DFT results

Q: What does r2SCAN meta-GGA give for GeSi5N8 (I-4) (remark: doubtful: it includes the strain energy of another functional's geometry)?
A: The formation energy is -1.0 eV/atom.

Task: estimate the r2SCAN meta-GGA result for GeWO5 (Pm).
Answer: formation energy -1.9 eV/atom

Q: What does PET-OMAD-S+D3(BJ) (machine-learned potential) give for Al2TeSe (P6_3mc)?
A: The formation energy is -0.4 eV/atom.

Task: estimate the r²SCAN+rVV10 result for Mo3VS8 (Imm2) (remark: doubtful: it includes the strain energy of another functional's geometry).
Answer: formation energy -1.0 eV/atom

Task: estimate the GGA-PBEsol result for MgCd3S2Se2 (Amm2).
Answer: formation energy -0.8 eV/atom

Task: estimate the GGA-PBEsol result for SnGa2O4 (Ama2).
Answer: formation energy -1.7 eV/atom

Q: What does optB86b-vdW give for NiPdSi2 (P2_1) (remark: doubtful: it includes the strain energy of another functional's geometry)?
A: The formation energy is -0.3 eV/atom.

Q: What does WC give for NbMo3Te8 (P-6m2) (remark: doubtful: it includes the strain energy of another functional's geometry)?
A: The formation energy is -0.3 eV/atom.

Q: What does DFT-LDA give for NbPCl (R3m)?
A: The formation energy is -0.8 eV/atom.

Q: What does PW91 give for FeS (P6_3mc) (remark: doubtful: it includes the strain energy of another functional's geometry)?
A: The formation energy is -0.3 eV/atom.
Experimentally, FeS (pyrrhotite-α) has a formation enthalpy of -100 kJ/mol (298 K).

Q: What does GGA-PBE give for Rb2Cs2PCl (R-3m)?
A: The formation energy is -0.8 eV/atom.

Q: What does DFT-LDA give for HfPdSe4 (P2/m) (remark: doubtful: it includes the strain energy of another functional's geometry)?
A: The formation energy is -0.7 eV/atom.

Q: What does optB86b-vdW give for CoNi2Si6 (Immm) (remark: doubtful: it includes the strain energy of another functional's geometry)?
A: The formation energy is -0.4 eV/atom.

Q: What does MACE-MPA-0 (machine-learned potential) give for SmPtNiSi2 (I4mm)?
A: The formation energy is -0.9 eV/atom.

Q: What does DFT-LDA give for Ge2Au2Te5 (P-3m1) (remark: doubtful: it includes the strain energy of another functional's geometry)?
A: The formation energy is 0.0 eV/atom.

Q: What does GGA-PBE give for B20 NiSi (P213)?
A: The formation energy is -0.4 eV/atom.
Experimentally, NiSi (Pnma) has a formation enthalpy of -85.3 kJ/mol (298 K).

Task: estimate the r2SCAN meta-GGA result for KFeTi2O6 (P4/mmm).
Answer: formation energy -2.4 eV/atom

Task: estimate the GGA-PBE result for NbN (Fm-3m).
Answer: formation energy -1.0 eV/atom
When NbN (phase not stated) is measured, the formation enthalpy is -236.4 kJ/mol, or -1.225 eV/atom (298.15 K).

Task: estimate the GGA-PBEsol result for Al3AgSn (Cm).
Answer: formation energy 0.1 eV/atom

Q: What does SevenNet-0 (machine-learned potential) give for CuAsSe2 (R3m) (remark: doubtful: it relaxed to a cell whose proportions differ from the given one's by over 8%)?
A: The formation energy is 0.0 eV/atom.
Experimentally, CuAsSe2 (phase not stated) has a formation enthalpy of -73.8 kJ/mol (298 K, EMF).

Task: estimate the DFT-LDA result for K6PAs (P-6m2) (remark: doubtful: it includes the strain energy of another functional's geometry).
Answer: formation energy -0.3 eV/atom

Task: estimate the PBE+D3(BJ) result for Bi4SSe3I4 (Pm).
Answer: formation energy -0.6 eV/atom

Q: What does r2SCAN meta-GGA give for Ba2InAsO6 (P4/mmm)?
A: The formation energy is -2.2 eV/atom.

Q: What does optB86b-vdW give for Si2CGe (P3m1)?
A: The formation energy is 0.2 eV/atom.